Calculations on the reaction SiHCl3(g) → SiHCl2* + Cl* (dissociative adsorption; the two halves go to the two atoms of one dimer) at whichever two nearby dimer atoms give the lowest path (bare Si and bare Si) on clean Si(001)-2×1 at an in-plane strain of −1.5% (cell cross-section 2.29 nm² parallel to the surface) with HSE06-D3(BJ)//r2SCAN+rVV10 (remark: not checked against measurements) yield a pre-reaction adsorption energy, negative when bound of -0.56 eV and an overall reaction energy, from the separated reactants to the product of -2.65 eV.

Calculations on the reaction O-H* + Si(OMe)4 → O-Si(OMe)3* + MeOH (first ligand exchange) on amorphous SiO2 with 4.1 OH per nm² (1.45 nm² cell) with ωB97M-V//r2SCAN+rVV10 with a CCSD(T) cluster correction (remark: not checked against measurements; one patch of a glass that a learned potential made) yield a pre-reaction adsorption energy, negative when bound of -1.29 eV, an energy change on going from the separated reactants to the separated products of -0.56 eV, a pre-desorption reaction energy, from separated reactants to adsorbed products of -0.91 eV and an E$_{des}$ of the gaseous product of 0.34 eV.

With ωB97M-V//r2SCAN+rVV10 with a CCSD(T) cluster correction, we obtain for the reaction Si2H6(g) + H* → SiH3* + SiH4(g) (exchange with a surface group; the molecule's Si atom gives one of its own H atoms to the leaving group, and takes the surface's) at a surface Si atom on H-terminated Si$_{0.5}$Ge$_{0.5}$(001)-(2×1), pseudomorphically strained to Si (−2.0%) (cell cross-section 2.36 nm² parallel to the surface) (remark: not checked against measurements; one random arrangement of the alloy) a pre-reaction adsorption energy, negative when bound of -0.48 eV, an energy change on going from the separated reactants to the separated products of -0.35 eV, a pre-desorption reaction energy, from separated reactants to adsorbed products of -0.54 eV and an E$_{des}$ of the gaseous product of 0.20 eV.

Calculations on the reaction N-H* + SiMe3Cl → N-SiMe2Cl* + CH4 (first ligand exchange) on β-Si3N4(0001) with 6.0 NH2 and 6.0 NH per nm² (1.50 nm² cell) with RPBE//r2SCAN+rVV10 (remark: not checked against measurements) yield a pre-reaction adsorption energy, negative when bound of 0.16 eV, an energy change on going from the separated reactants to the separated products of -0.38 eV, a pre-desorption reaction energy, from separated reactants to adsorbed products of -0.28 eV and an E$_{des}$ of the gaseous product of -0.10 eV.

With RPBE//r2SCAN+rVV10, we obtain for the reaction O-H* + GaEt3 → O-GaEt2* + C2H6 (first ligand exchange) on hydroxylated monoclinic HfO2(-111), with 2.3 terminal OH and 2.3 bridging OH per nm² (1.31 nm² cell) (remark: not checked against measurements) a pre-reaction adsorption energy, negative when bound of 0.31 eV and a reaction energy ΔE, separated reactants → separated products, at the most favorable site found of -1.24 eV.